Simulation summary

* aqueous oxidation of the Si-Si bond of SiF3-SiH2BH3⁻ (a cluster model of boron-doped silicon) by peracetic acid, 3 further explicit waters, etchant at 1 mol/L, multistep oxidation: ωB97M-V/C-PCM//B3LYP-D4 (remark: this method missed its lab check) Gibbs energy of the reactant complex relative to the separated reactants (25 °C) 28.8 kJ/mol, Gibbs energy of the intermediate relative to the separated reactants (adduct, 25 °C) 64.3 kJ/mol, Gibbs energy of the second transition state relative to the separated reactants (Si-O forms, Si-Si breaks, O-O breaks and H transfer, 25 °C) 81.4 kJ/mol, Gibbs energy of the product complex relative to the separated reactants (25 °C) -498.1 kJ/mol
* sublimation of crystalline VF5 as intact molecules, chain structure, space group Pnma, 8 formula units per primitive cell: rev-vdW-DF2 (remark: this method missed its lab check on differences between like compounds) change in zero-point energy on sublimation -2.8 kJ/mol
* amorphous indium-gallium oxide (1:5 In:Ga), O atom (bonded to 3 Ga; 3.47 Å from the defect) at interstitial H (charge +1; as a hydroxyl; nearest metals Ga at 2.4 Å, Ga at 2.5 Å, Ga at 2.6 Å, Ga at 2.8 Å and Ga at 3.1 Å): r2SCAN (remark: not checked against measurements; a learned potential made the glass; includes a lasting rearrangement of the glass; without the cell's charged background, about 0.2 eV higher per unit of positive charge; with the core hole its sign may differ) initial-state O 1s binding-energy shift (relative to its element's mean in the defect-free film) -0.10 eV, initial-state O 1s binding-energy shift (relative to the same atom without the defect) -0.15 eV
* bare AlN(10-10), reaction Ti(NMe2)4 → Ti(NMe2)3* + NMe2* (dissociative adsorption), 0.93 nm² cell: r2SCAN+rVV10 (remark: this method missed its lab check on barriers; a lower path may exist; crowded by its periodic images) activation barrier (from the adsorbed state) 1.06 eV, transition-state energy (relative to the separated reactants) -3.64 eV, reverse barrier 1.28 eV
* In-Ga-Zn oxide (amorphous, 2:3:1 metal atomic ratio), In atom (bonded to 6 O; 2.48 Å from the defect) at interstitial H (charge +1; as a hydroxyl; nearest metals Ga at 2.4 Å, In at 2.5 Å, Ga at 2.5 Å, Ga at 2.8 Å and Ga at 3.0 Å): r2SCAN (remark: such values missed their lab check, which had only other elements; a learned potential made the glass; includes a lasting rearrangement of the glass) quadrupole coupling C_Q of ¹¹⁵In 204 MHz, field-gradient asymmetry η 0.35
* elementary step *Al(N(CH3)2)F → *Al(N(CH3)2) + *F on the Al termination of Ni2Al3(10-11): rev-vdW-DF2 (remark: this method missed its lab check) activation barrier from the adsorbed reactant 0.67 eV
* single In adatom on diamond(111):H with every top C atom bearing one H: r2SCAN+rVV10 distance to the nearest H atom (at its lowest site) 2.75 Å, height above the clean surface's outermost atom (at its lowest site) 2.40 Å, Bader charge (at its lowest site) 0.03 e, magnitude of its Hirshfeld spin moment (at its lowest site) 0.83 μB
* a Ga vacancy near the interface of Al2O3 on As-terminated In0.5Ga0.5As(001), 8.4 Å into the In0.5Ga0.5As from interface 2, the lower As-terminated (001) face of In0.5Ga0.5As against Al2O3, at a site bonded to 4 As: r2SCAN (remark: one site in one model; one charge is only metastable; the defect moves or rebonds away from this site; not converged with the cell's size; the same calculation in HSE06 missed its lab check) transition level above valence band of In0.5Ga0.5As (+1/0) 0.74 eV, transition level above valence band of In0.5Ga0.5As (+1/-3) 0.34 eV
* RhCp(CO)2 adsorbed on Rh(211) precovered with 7.9 NH per nm², 1.78 nm² cell: RPBE//rev-vdW-DF2 (remark: the same calculation in rev-vdW-DF2 missed its lab check on clean surfaces; an adsorbate's ring lies on the surface, and has nearly left its metal; a bond is so stretched that an adsorbate may be little more than its pieces; it may split as it lands) change in adsorption energy from the clean surface (positive if weaker) 2.52 eV
* an extra Ti atom in amorphous In2O3, charge +4, Fermi level at mid-gap, mean over cells' lowest sites: r2SCAN (remark: not checked against measurements; a learned potential made the glass) solution energy (against bulk Ti) -9.56 eV, solution energy (against a free Ti atom) -14.21 eV
* interstitial O near the interface of SiO2 on the polar faces of 4H-SiC, 7.2 Å into the 4H-SiC from interface 1, the Si face, (0001), of 4H-SiC against SiO2, bonded to 1 C + 2 Si at charge +2, bonded to 4 Si at charge -2: HSE06 (remark: one site in one model; this method missed its lab check; includes rebonding) mass-weighted displacement ΔQ between the charge states (0/-2) 8.3 amu^½ Å
* a shorted capacitor of wurtzite AlN (0001) between Ru(0001) electrodes, 8 cation planes thick, hcp Ru strained to fit the film, abrupt single-domain model, with 1/3 N removed for each outermost cation at its top interface, polarized toward the top interface: RPBE on r2SCAN+rVV10 geometries (remark: not checked against measurements; a band edge may be pinned at the Fermi level; sensitive to the k-mesh in the reference capacitor) shift of the top interface's electron barrier from the stoichiometric interface's -2.61 eV